First-principles data

formula & symmetry & case & theory & density of states within about 0.4 eV of the Fermi level [states/eV per atom] \\
\hline
LaPd$_2$SbP & Cmme, No. 67 & lithium incorporated on the palladium sublattice (5-fold site), 1/12 substitution & r2SCAN+SOC & 0.401 \\
hexagonal NbB$_2$ & - & - & PBEsol & 0.335 \\
Ca$_3$PdIn$_3$Ge$_2$ & P31m, No. 157 & neutral vacancy on the germanium sublattice, 27 atoms/cell & PBEsol & 0.337 \\
ordered SnSi$_{1.5}$Ge$_{1.5}$C & I$\bar{4}$m2, No. 119 & gallium incorporated on the silicon sublattice (next to 4 C), 1/15 substitution & BEEF-vdW & 0.097 \\
PtSeTe & C2/m, No. 12 & antimony incorporated on the selenium sublattice (site 2 of 2), 1/12 substitution & r2SCAN+D3(BJ) & 0.289 \\
Ta$_2$Al & I4$_1$/amd, No. 141 & - & PBEsol & 0.524 \\
SnGe3C & Cm & - & PBEsol & 0.148 \\
NbMoCoAl9 & P312 & - & vdW-DF-C09 & 0.660 \\